Calculated properties

bare CoSi2(111), ending in a Si-Co-Si trilayer, surface Co atom (bonded to 7 Si, and to Si of the adsorbate; 0.4 Å below the adsorbate-free surface's top heavy atom) beside reacted SiCl4 (split into Cl2Si (on Co) and 2 × Cl (on Co and Si)), coverage 0.91 per nm² by r2SCAN+rVV10 (remark: other products may be lower) → minimum Co–Si bond length 2.24 angstrom, Co-Si bond length (max) 2.51 angstrom, substrate–adsorbate bond distance d(Co–Si) 2.12 angstrom